DFT results

compound; symmetry; method; result
CsPb2Ta3O10; Amm2; HSE06 hybrid DFT; theoretical band gap E_g 3.58 eV
orthorhombic Hf2SiO6; Imm2, orthorhombic; r²SCAN, of the electrons alone, at long wavelengths; "RI 2.029; birefringence 0.158"
tetragonal TlCa2Ba2Sb; P4mm, tetragonal; r2SCAN meta-GGA; net magnetic moment μ 0.00 μB/atom
monoclinic CuLiS4; P2/m, monoclinic; r²SCAN, for the best-conducting or the mean polarisation; ħω_p of the lowest plasmon (most conductive polarisation or polarisation average) 2.47 eV